Compound  Case  Method  Remark  Interatomic distance of the F-Al bond (substrate to adsorbate) [Å]
Si(111) with a full monolayer of F, one bound to each top Si atom  surface F atom (bonded to Al of the adsorbate; level with the adsorbate-free surface's top heavy atom) beside reacted AlMe2Cl (turned into C2H6AlClF (with F from the slab, on Si)), coverage 0.87 per nm²  r²SCAN+rVV10  an idealized termination; other products may be lower  1.72